MACE-MPA-0 (machine-learned potential) run on AlNi2Mg (P4/mmm) finished: compression modulus = 112 GPa
MACE-MPA-0 (machine-learned potential) run on AgCuLi3O4 (Cm) finished: compression modulus = 64 GPa
DFT (PBEsol) run on MgYPd5As2 (P4/mmm) finished: compression modulus = 134 GPa
DFT (PBEsol) run on CuNi2Ru (R3m) finished: compression modulus = 233 GPa
PET-OMat-S+D3(BJ) (machine-learned potential) run on Mg4Zn4Te3Se5 (P1) finished: compression modulus = 49 GPa
PET-OMat-S (machine-learned potential) run on AlGa2MgCa (I-4m2) finished: compression modulus = 50 GPa
DFT (PBEsol) run on K2TlPO4 (Imm2) finished: compression modulus = 34 GPa
DFT (PBEsol) run on Zn5Pd (Amm2) finished: compression modulus = 120 GPa
DFT (PBEsol) run on ordered Ga0.5Al0.5P0.25Sb0.75 (Pmm2) finished: compression modulus = 59 GPa
DFT (PBEsol) run on Zn8RhMg3 (R3m) finished: compression modulus = 94 GPa
HSE12+SOC run on ordered YTa0.5Nb0.5N2O (Pm) finished: compression modulus = 186 GPa
MACE-MPA-0 (machine-learned potential) run on ordered Sn0.25Si0.5Ge0.25Se2 (C2) finished: compression modulus = 18 GPa
DFT (PBEsol) run on Sc2GeTe (R3m) finished: compression modulus = 73 GPa
DFT (PBEsol) run on Mo4Ta3 (I4/mmm) finished: compression modulus = 257 GPa
DFT (PBEsol) run on Sc2Cu2Sn (P4/mbm) finished: compression modulus = 99 GPa
EAM (force field) run on Al3Co3Cu2Ta (Amm2) (remark: doubtful: it relaxed to a cell whose proportions differ from the given one's by over 8%) finished: compression modulus = 96 GPa
DFT (PBEsol) run on Al4RhIr (C2/m) finished: compression modulus = 181 GPa
DFT (PBEsol) run on AgYMg2 (F-43m) finished: compression modulus = 56 GPa
DFT (PBEsol) run on Sn4Si9C (Cm) finished: compression modulus = 73 GPa
DFT (PBEsol) run on SnSi3Se8 (C2) finished: compression modulus = 20 GPa
DFT (PBEsol) run on AlPd2ScSr (I-4m2) finished: compression modulus = 78 GPa
DFT (PBEsol) run on FeGe2 (P42/mnm) finished: compression modulus = 131 GPa
DFT (PBEsol) run on SrLi4As2 (R-3m) finished: compression modulus = 39 GPa
DFT (PBEsol) run on Co4PtNi8 (C2/m) finished: compression modulus = 237 GPa